Relaxed structures from a DFT study of interstitial H in amorphous Sn-Zn oxide (Sn:Zn = 1:1)

They can include metastable forms and reference structures, such as a clean host or a free molecule. Learned potentials proposed many of the starting structures, and made any amorphous part.

A periodic cell (O93Sn31Zn31), relaxed in r2SCAN:
155
Lattice="12.501 0 0 0 12.501 0 0 0 12.501" pbc="T T T"
O 1.37 11.616 0.088
Zn 2.819 0.446 0.222
O 5.877 1.274 0.214
Zn 5.425 3.267 0.321
Zn 1.344 9.583 0.285
O 10.427 3.894 0.384
Zn 10.749 9.359 0.439
O 11.207 0.451 0.696
O 1.494 7.002 0.66
Zn 4.622 10.52 0.696
Sn 11.995 2.579 0.786
Zn 2.624 3.982 0.844
Sn 7.286 0.05 1.034
O 3.4 2.151 1.01
O 0.686 4.144 1.15
O 8.645 1.609 1.207
Sn 8.582 3.666 1.182
O 8.645 5.744 1.25
O 4.687 7.365 1.397
O 6.425 10.706 1.426
O 12.141 9.95 1.541
Zn 6.576 6.771 1.556
O 2.794 9.406 1.565
O 11.149 6.806 1.655
O 7.837 8.352 1.666
Sn 0.281 11.973 1.704
O 3.921 12.091 1.701
O 0.895 1.415 1.857
O 8.867 11.523 1.888
Sn 0.381 5.908 2.104
O 5.517 3.179 2.312
Sn 2.937 7.495 2.25
Sn 10.011 0.654 2.449
Sn 4.653 1.332 2.432
O 2.494 5.458 2.541
O 11.081 2.373 2.649
Zn 9.379 7.258 2.639
Sn 7.728 10 2.832
O 6.526 0.528 2.917
Zn 3.09 10.772 2.888
O 8.332 3.726 3.163
O 6.335 5.976 3.245
O 1.021 7.547 3.239
Zn 11.373 9.601 3.333
O 1.448 11.585 3.317
O 11.393 11.828 3.35
O 11.838 4.932 3.544
Zn 0.433 2.199 3.572
O 9.518 9.174 3.611
Sn 6.378 4.112 3.888
Zn 9.845 4.574 4.021
O 4.469 10.718 4.19
O 9.306 0.983 4.262
O 3.922 1.148 4.29
Zn 2.868 4.711 4.258
O 3.336 8.073 4.251
O 6.807 8.743 4.328
O 9.247 6.44 4.441
O 1.447 3.367 4.73
O 7.779 11.104 4.701
Zn 7.29 6.743 4.768
Sn 7.413 0.634 4.851
O 6.469 2.389 4.932
O 4.527 4.266 4.944
O 12.453 9.578 5.015
Sn 0.309 11.685 4.951
Sn 4.921 8.974 5.115
Sn 1.31 7.81 5.229
O 0.023 1.159 5.28
Sn 0.094 4.81 5.373
Zn 8.536 9.438 5.416
Zn 10.477 1.637 5.642
O 10.699 3.695 5.63
Sn 3.992 12.119 5.62
O 7.078 4.993 5.691
O 12.107 6.788 5.704
O 1.973 5.85 5.78
Zn 4.598 2.458 5.851
O 2.132 11.369 5.925
Zn 10.199 6.789 6.112
O 5.572 7.381 6.204
O 5.912 0.091 6.266
Zn 1.387 2.139 6.509
O 8.297 1.431 6.569
Zn 5.149 5.21 6.595
Zn 7.465 3.345 6.69
O 4.771 10.316 6.691
O 3.253 1.226 6.803
O 9.571 8.579 6.764
O 2.293 8.662 6.793
O 12.212 11.437 6.917
Zn 11.138 9.73 7.028
O 0.353 3.902 7.159
O 5.552 3.395 7.294
Sn 1.51 10.396 7.58
Sn 6.414 11.148 7.602
O 10.746 1.625 7.655
Sn 10.7 3.751 7.732
Zn 1.759 5.233 7.741
O 10.36 5.708 7.693
O 7.097 9.238 7.729
O 4.293 6.18 8.198
Sn 5.726 7.662 8.19
O 0.116 9.167 8.247
O 8.765 3.388 8.287
Zn 12.012 0.349 8.415
Zn 2.777 7.574 8.467
O 8.043 11.896 8.459
Sn 8.743 1.366 8.56
O 1.109 1.607 8.641
Zn 3.014 1.01 8.762
Sn 8.807 8.534 8.807
O 10.018 10.289 8.794
O 2.655 3.87 8.88
O 2.687 11.318 8.88
Zn 5.653 2.886 9.048
O 4.265 8.8 8.955
O 1.24 6.587 9.056
O 7.388 6.954 9.07
O 5.5 11.53 9.317
O 11.567 3.948 9.526
Zn 10.899 6.003 9.548
O 10.547 7.927 9.561
O 7.035 1.676 9.677
O 12.434 11.561 9.786
Sn 0.841 3.193 9.938
O 5.706 4.666 9.934
O 4.318 1.758 9.959
Sn 11.682 9.648 9.984
O 9.852 0.55 10.083
Sn 4.012 10.443 10.117
Sn 3.687 4.885 10.311
Sn 8.907 11.276 10.321
O 7.955 9.478 10.434
Sn 5.752 0.553 10.78
Sn 7.277 5.447 10.837
O 9.214 5.563 10.768
O 3.26 6.811 10.782
O 1.706 4.592 11.149
Sn 1.199 6.704 11.132
O 0.654 8.774 11.148
Zn 11.669 0.135 11.225
O 11.838 6.075 11.306
O 0.161 1.979 11.442
O 10.543 10.645 11.46
O 4.121 11.97 11.469
O 7.431 12.009 11.549
O 4.412 9.361 11.689
O 6.563 6.963 11.931
Zn 4.611 7.469 11.993
Zn 7.867 8.495 12.141
O 7.213 3.915 12.238
O 4.145 4.523 12.221
O 9.731 8.013 12.238
Sn 10.229 6.076 12.478
